Q: What does binary-encounter-Bethe (BEB) theory on G0W0 levels//ωB97X-D3(BJ) give for gaseous RuHF3 (name: trifluorohydridoruthenium) (remark: not checked against measurements; a ground state's spin is unsure)?
A: The total electron-impact ionization cross section at 12 eV is 0.114 Å², the total electron-impact ionization cross section at 15 eV is 0.503 Å², the total electron-impact ionization cross section at 20 eV is 2.08 Å², the total electron-impact ionization cross section at 30 eV is 4.83 Å², the total electron-impact ionization cross section at 50 eV is 7.53 Å² and the total electron-impact ionization cross section at 70 eV is 8.60 Å².

Q: What does binary-encounter-Bethe (BEB) theory on G0W0 levels//ωB97X-D3(BJ) give for gaseous SiF3(OSiMe3) (name: trifluoro(trimethylsiloxy)silane) (remark: not checked against measurements)?
A: The total electron-impact ionization cross section at 12 eV is 0.134 Å², the total electron-impact ionization cross section at 15 eV is 1.02 Å², the total electron-impact ionization cross section at 20 eV is 4.65 Å², the total electron-impact ionization cross section at 30 eV is 10.9 Å², the total electron-impact ionization cross section at 50 eV is 16.7 Å² and the total electron-impact ionization cross section at 70 eV is 18.5 Å².

Q: What does binary-encounter-Bethe (BEB) theory on G0W0 levels//ωB97X-D3(BJ) give for gaseous In(CF3)3 (name: tris(trifluoromethyl)indium) (remark: not checked against measurements)?
A: The total electron-impact ionization cross section at 12 eV is 0.0636 Å², the total electron-impact ionization cross section at 15 eV is 0.447 Å², the total electron-impact ionization cross section at 20 eV is 2.39 Å², the total electron-impact ionization cross section at 30 eV is 7.75 Å², the total electron-impact ionization cross section at 50 eV is 14.2 Å² and the total electron-impact ionization cross section at 70 eV is 17.0 Å².

Task: estimate the binary-encounter-Bethe (BEB) theory on G0W0 levels//ωB97X-D3(BJ) result for gaseous Si(CF3)3 (name: tris(trifluoromethyl)silicon) (remark: not checked against measurements).
Answer: total electron-impact ionization cross section at 12 eV 0.0724 Å², total electron-impact ionization cross section at 15 eV 0.416 Å², total electron-impact ionization cross section at 20 eV 2.23 Å², total electron-impact ionization cross section at 30 eV 7.38 Å², total electron-impact ionization cross section at 50 eV 13.3 Å² and total electron-impact ionization cross section at 70 eV 15.9 Å²

Task: estimate the binary-encounter-Bethe (BEB) theory on G0W0 levels//ωB97X-D3(BJ) result for gaseous BCl2(OtBu) (name: (tert-butoxy)dichloroborane) (remark: not checked against measurements).
Answer: total electron-impact ionization cross section at 12 eV 0.149 Å², total electron-impact ionization cross section at 15 eV 1.99 Å², total electron-impact ionization cross section at 20 eV 6.74 Å², total electron-impact ionization cross section at 30 eV 13.8 Å², total electron-impact ionization cross section at 50 eV 19.7 Å² and total electron-impact ionization cross section at 70 eV 21.0 Å²

Q: What does binary-encounter-Bethe (BEB) theory on G0W0 levels//ωB97X-D3(BJ) give for gaseous SiOClBr (name: bromochlorooxosilicon) (remark: not checked against measurements)?
A: The total electron-impact ionization cross section at 12 eV is 0.0776 Å², the total electron-impact ionization cross section at 15 eV is 1.25 Å², the total electron-impact ionization cross section at 20 eV is 3.98 Å², the total electron-impact ionization cross section at 30 eV is 7.65 Å², the total electron-impact ionization cross section at 50 eV is 10.7 Å² and the total electron-impact ionization cross section at 70 eV is 11.2 Å².

Q: What does binary-encounter-Bethe (BEB) theory on G0W0 levels//ωB97X-D3(BJ) give for gaseous ZrEtCl3 (name: trichloro(ethyl)zirconium) (remark: not checked against measurements)?
A: The total electron-impact ionization cross section at 12 eV is 0.265 Å², the total electron-impact ionization cross section at 15 eV is 2.82 Å², the total electron-impact ionization cross section at 20 eV is 7.92 Å², the total electron-impact ionization cross section at 30 eV is 14.6 Å², the total electron-impact ionization cross section at 50 eV is 19.6 Å² and the total electron-impact ionization cross section at 70 eV is 20.5 Å².

Q: What does binary-encounter-Bethe (BEB) theory on G0W0 levels//ωB97X-D3(BJ) give for gaseous RhF2(OH) (name: difluoro(hydroxo)rhodium) (remark: not checked against measurements)?
A: The total electron-impact ionization cross section at 12 eV is 0.0831 Å², the total electron-impact ionization cross section at 15 eV is 0.675 Å², the total electron-impact ionization cross section at 20 eV is 2.49 Å², the total electron-impact ionization cross section at 30 eV is 5.39 Å², the total electron-impact ionization cross section at 50 eV is 8.23 Å² and the total electron-impact ionization cross section at 70 eV is 9.30 Å².

Task: estimate the binary-encounter-Bethe (BEB) theory on G0W0 levels//ωB97X-D3(BJ) result for gaseous ZrBr4 (name: zirconium tetrabromide) (remark: not checked against measurements).
Answer: total electron-impact ionization cross section at 12 eV 0.542 Å², total electron-impact ionization cross section at 15 eV 4.43 Å², total electron-impact ionization cross section at 20 eV 10.0 Å², total electron-impact ionization cross section at 30 eV 16.4 Å², total electron-impact ionization cross section at 50 eV 20.6 Å² and total electron-impact ionization cross section at 70 eV 20.8 Å²

Task: estimate the binary-encounter-Bethe (BEB) theory on G0W0 levels//ωB97X-D3(BJ) result for gaseous RuO2Br (name: bromodioxoruthenium) (remark: not checked against measurements).
Answer: total electron-impact ionization cross section at 12 eV 0.299 Å², total electron-impact ionization cross section at 15 eV 1.59 Å², total electron-impact ionization cross section at 20 eV 4.17 Å², total electron-impact ionization cross section at 30 eV 7.70 Å², total electron-impact ionization cross section at 50 eV 10.7 Å² and total electron-impact ionization cross section at 70 eV 11.5 Å²

Task: estimate the binary-encounter-Bethe (BEB) theory on G0W0 levels//ωB97X-D3(BJ) result for gaseous GaCl2(OMe) (name: dichloro(methoxo)gallium) (remark: not checked against measurements).
Answer: total electron-impact ionization cross section at 12 eV 0.0838 Å², total electron-impact ionization cross section at 15 eV 1.55 Å², total electron-impact ionization cross section at 20 eV 4.69 Å², total electron-impact ionization cross section at 30 eV 9.04 Å², total electron-impact ionization cross section at 50 eV 12.7 Å² and total electron-impact ionization cross section at 70 eV 13.6 Å²

Q: What does binary-encounter-Bethe (BEB) theory on G0W0 levels//ωB97X-D3(BJ) give for gaseous NF2Br (name: bromodifluoroamine) (remark: not checked against measurements)?
A: The total electron-impact ionization cross section at 12 eV is 0.0328 Å², the total electron-impact ionization cross section at 15 eV is 0.716 Å², the total electron-impact ionization cross section at 20 eV is 2.07 Å², the total electron-impact ionization cross section at 30 eV is 4.45 Å², the total electron-impact ionization cross section at 50 eV is 6.77 Å² and the total electron-impact ionization cross section at 70 eV is 7.55 Å².